* tetragonal HfNb2N3 [P4/mmm], at 4.5 GPa: r2SCAN meta-GGA density of states N(E) averaged over approximately EF ± 0.4 eV 0.427 states/eV per atom
* monoclinic W3Mo5N8 [Cm], +1% uniaxial strain along [001]: DFT (PBE) density of states N(E) averaged over approximately EF ± 0.4 eV 0.407 states/eV per atom, strain-induced change in total energy 1.410 meV per atom, uniaxial tensile stress (negative in compression) 5.546 GPa
* trigonal CuInI4 [P-3m1], +2.4% biaxial strain in the (0001) plane, other dimensions held: PBE+D3(BJ) (remark: doubtful) density of states N(E) averaged over approximately EF ± 0.4 eV 0.850 states/eV per atom
* HfNbN2 [Cm]: DFT-LDA density of states N(E) averaged over approximately EF ± 0.4 eV 0.336 states/eV per atom
* trigonal Hf2Zr3TaN6 [P3m1], -3% biaxial strain in the (0001) plane: DFT (PBE) density of states N(E) averaged over approximately EF ± 0.4 eV 0.314 states/eV per atom, strain-induced change in total energy 40.32 meV per atom, average in-plane stress (tensile positive) -19.20 GPa
* orthorhombic Pt10PbSnSi2 [Pmmm], +5.4% shear strain between [100] and [010]: DFT (PBEsol) density of states N(E) averaged over approximately EF ± 0.4 eV 0.229 states/eV per atom, strain-induced change in total energy 8.904 meV per atom, shear stress 3.324 GPa
* tetragonal Pt2NCl [P42], +1.5% biaxial strain in the (001) plane: DFT (PBE) density of states N(E) averaged over approximately EF ± 0.4 eV 0.620 states/eV per atom, strain-induced change in total energy 3.031 meV per atom
* monoclinic TaNbP2 [Cm]: r2SCAN meta-GGA density of states N(E) averaged over approximately EF ± 0.4 eV 0.198 states/eV per atom
* hexagonal Pd8In3Sn [P-6m2], at 12 GPa: r2SCAN meta-GGA density of states N(E) averaged over approximately EF ± 0.4 eV 0.340 states/eV per atom
* monoclinic PdNi7Ge4Si4 [Pm], +0.8% uniaxial strain along [001]: BLYP density of states N(E) averaged over approximately EF ± 0.4 eV 0.309 states/eV per atom
* monoclinic Pt7PdGeSi7 [Pm]: rev-vdW-DF2 density of states N(E) averaged over approximately EF ± 0.4 eV 0.275 states/eV per atom
* hexagonal Ir11Ni [P-6m2], -1.2% uniaxial strain along [1-100]: r2SCAN+SOC density of states N(E) averaged over approximately EF ± 0.4 eV 1.224 states/eV per atom
* orthorhombic Ag2Co2AlGaO6 [Pmm2], -1.2% biaxial strain in the (001) plane: DFT (PBE) (remark: not the ground state) density of states N(E) averaged over approximately EF ± 0.4 eV 0.345 states/eV per atom, degree of spin polarisation around EF -89.13 %, largest atomic spin magnetic moment 2.378 μB, strain-induced change in total energy 2.202 meV per atom, average in-plane stress (tensile positive) -2.498 GPa
* monoclinic WMo3Si8 [C2/m], +1.6% biaxial strain in the (001) plane, other dimensions held: r2SCAN meta-GGA density of states N(E) averaged over approximately EF ± 0.4 eV 0.105 states/eV per atom, strain-induced change in total energy 11.65 meV per atom, average in-plane stress (tensile positive) 8.546 GPa
* monoclinic Si2CGe [Cm], -2.4% uniaxial strain along [100]: PBE+D3(BJ) density of states N(E) averaged over approximately EF ± 0.4 eV 0.145 states/eV per atom
* tetragonal MnFeNi2 [P4/mmm], -3% biaxial strain in the (001) plane: DFT (PBEsol) density of states N(E) averaged over approximately EF ± 0.4 eV 1.020 states/eV per atom, largest atomic spin magnetic moment 2.556 μB, strain-induced change in total energy 19.64 meV per atom, average in-plane stress (tensile positive) -9.531 GPa
* trigonal Ta3Ti2WN6 [P3], +2.4% biaxial strain in the (0001) plane, other dimensions held: rSCAN density of states N(E) averaged over approximately EF ± 0.4 eV 0.144 states/eV per atom
* monoclinic AuCu5Sn6 [C2/m], +0.5% uniaxial strain along [100]: DFT (PBEsol) density of states N(E) averaged over approximately EF ± 0.4 eV 0.341 states/eV per atom, strain-induced change in total energy 0.127 meV per atom, uniaxial tensile stress (negative in compression) 0.414 GPa
* trigonal Lu2Bi2AsCl [P3m1], on the lattice of Y2Bi2AsCl: PBE+D3(BJ) density of states N(E) averaged over approximately EF ± 0.4 eV 0.642 states/eV per atom
* ZrCo6Ge6 [P6/mmm]: DFT (PBEsol) density of states N(E) averaged over approximately EF ± 0.4 eV 0.784 states/eV per atom
* trigonal Ru5Rh [P-3m1], +2.4% biaxial strain in the (0001) plane, other dimensions held: r2SCAN+rVV10 density of states N(E) averaged over approximately EF ± 0.4 eV 0.919 states/eV per atom, strain-induced change in total energy 35.23 meV per atom, average in-plane stress (tensile positive) 16.46 GPa
* Ga, free-standing 2D crystal: DFT (PBEsol) density of states N(E) averaged over approximately EF ± 0.4 eV 0.399 states/eV per atom, highest Gamma-point phonon wavenumber of the calculated cell 208.8 cm⁻¹
* orthorhombic Ru2Rh3CoAl6 [Pmmm], -3% uniaxial strain along [001]: DFT (PBEsol) density of states N(E) averaged over approximately EF ± 0.4 eV 0.341 states/eV per atom
* Sn2S2SeTe [P3m1], on the lattice of Mo2S2SeTe: DFT (PBE) (remark: doubtful) density of states N(E) averaged over approximately EF ± 0.4 eV 0.477 states/eV per atom
* monoclinic CoFe [C2/m]: DFT (PBEsol) density of states N(E) averaged over approximately EF ± 0.4 eV 0.913 states/eV per atom, degree of spin polarisation around EF -49.69 %, largest atomic spin magnetic moment 2.590 μB [expt.: Fe0.5Co0.5 (B2, Pm-3m): ordered moment 3 μB (for Fe, ordered alloy, approximate value, polarised neutron diffraction)]
* tetragonal Ti3NbCo8 [P-4m2], +2% uniaxial strain along [110]: DFT (PBE) density of states N(E) averaged over approximately EF ± 0.4 eV 1.432 states/eV per atom
* HfNbO4 [P21/c]: AM05 (remark: doubtful) density of states N(E) averaged over approximately EF ± 0.4 eV 0.526 states/eV per atom
* tetragonal WMoRuO9 [P4mm]: DFT (PBE) (remark: doubtful) density of states N(E) averaged over approximately EF ± 0.4 eV 0.307 states/eV per atom
* HfTi7N4 [Imm2], +0.75% shear strain between [010] and [001]: DFT (PBEsol) density of states N(E) averaged over approximately EF ± 0.4 eV 0.499 states/eV per atom, strain-induced change in total energy 0.101 meV per atom, shear stress 0.351 GPa
* trigonal SnZrNb2S8 [P3m1], +1.6% biaxial strain in the (0001) plane, other dimensions held: DFT-LDA density of states N(E) averaged over approximately EF ± 0.4 eV 0.368 states/eV per atom
* trigonal Pt4SSe4Te3 [P3m1], +1.5% biaxial strain in the (0001) plane, other dimensions held: DFT (PBE) (remark: doubtful: the average over energy may be far from the value at the Fermi level itself, and can even change the other way) density of states N(E) averaged over approximately EF ± 0.4 eV 0.316 states/eV per atom
* hexagonal ScAuSi [P-6m2]: DFT (PBE) (remark: doubtful) density of states N(E) averaged over approximately EF ± 0.4 eV 0.242 states/eV per atom